{"compound": "WMoTe4", "space_group": "Pmma", "method": "rev-vdW-DF2", "remark": "doubtful", "hole mass (harmonic mean over directions) [m_e]": 1.542}
{"compound": "Mg5Cd2O7", "space_group": "C2/m", "system": "neutral O vacancy (site 3 of 4), 42-atom cell", "method": "GGA-PBEsol", "theoretical widest gap near the Fermi level [eV]": 1.626, "theoretical gap between filled and empty levels [eV]": 1.626}
{"compound": "In4AlP4Sb", "space_group": "Cm", "method": "MACE-MPA-0 (machine-learned potential)", "formation energy [eV/atom]": -0.2}
{"compound": "spinel sodium wolframate", "system": "neutral Na antisite on the W site (Na_W), 56-atom simulation cell", "method": "vdW-DF-C09", "theoretical widest gap near the Fermi level [eV]": 4.100, "theoretical gap between filled and empty levels [eV]": 0.000}